* TaIrZn2 (space group I-4m2, #119): HSE06 calculated direct band gap 1.239 eV
* Cd6S4SeTe (space group R3, #146), Hg_{Cd} center (next to 3 S and 1 Se), substitution level 1/12: HSE06 substitution energy 1.0 eV
* VNiGa(11-20) surface (space group P-6m2, #187), film 8.1 angstroms in thickness: HSE06 calculated band gap 0.0 eV
* ZrSnO4(001) surface (space group C2/c, #15), film 7.6 angstroms in thickness: LDA (remark: doubtful: it includes the strain energy of another functional's geometry) surface formation energy 1.5 J m-2
* eta-Fe5Si3: r²SCAN+rVV10 DOS within ~0.4 eV of EF 0.699 states/eV per atom, spin polarization near EF -61.33 %, largest local spin magnetic moment μ_spin 2.319 μ_B; vs experiment: ordered moment = 1.55 μB (Mn5Si3 type, for Fe, other of two inequivalent Fe sites)
* ScAlO3 perovskite (space group Pnma): TASK calculated largest spacing between adjacent energy levels near the Fermi level 5.822 eV, calculated energy gap between occupied and unoccupied states 5.822 eV
* CsHSe(010) surface (space group P21/m, #11), film 11.1 angstroms in thickness: PBEsol calculated direct band gap 2.841 eV
* V2Pd2C (space group R-3m, #166), B_{i} (q = 0) center, 35-atom supercell, elemental reference states: PBEsol defect formation enthalpy ΔHf -0.2 eV
* Ti2Rh5Si (space group Pbam, #55), V_{Ti} (q = 0) center, supercell of 32 atoms: OFR2 DOS within ~0.4 eV of EF 0.556 states/eV per atom
* 3C-SiC (space group F-43m), Au substituting for Si, 1 in 27: LDA (remark: doubtful: it includes the strain energy of another functional's geometry) substitution energy 5.9 eV
* Y2PdGe2 (space group P4/mbm), (100) surface, 13.5 Å film: HSE06 (remark: doubtful: it includes the strain energy of another functional's geometry) surface formation energy 1.3 J m-2
* Y2TiPd9 (space group P4/mmm, #123), V_{Y} (q = 0) center, 24-atom supercell, elemental reference states: r²SCAN+D3(BJ)-ATM defect formation enthalpy ΔHf 5.5 eV